Simulation summary

ReSTe (F-43m) | HISS | calculated VBM–CBM gap 0.80 eV
Rb₂PdH₆ (Fm-3m), +1.6% strain along [110], no Poisson relaxation | MGGAC | calculated VBM–CBM gap 4.24 eV
wurtzite-stannite Cu₂HgGeS₄ (Pmn2₁) | HSE06 hybrid DFT | calculated VBM–CBM gap 1.25 eV [experimental value: band gap = 1.6 eV (high-temperature orthorhombic)]
InNbO₄ (P2/c), [100], [010] shear strain component = +1.5% | TASK | calculated VBM–CBM gap 4.38 eV
YSc3O8 (Cm), +1.6% biaxial strain in the (010) plane, other dimensions held | DFT (PBEsol) | calculated VBM–CBM gap 3.33 eV
Li₂TlI₃ (P-4m2), at p = 4 GPa | SCAN | calculated VBM–CBM gap 2.77 eV
ordered ZnGa₀.₅Al₀.₅ (C2/m) | mBEEF | calculated VBM–CBM gap 0.00 eV
BaGaSi (P-6m2) | HSE06 hybrid DFT | calculated VBM–CBM gap 0.00 eV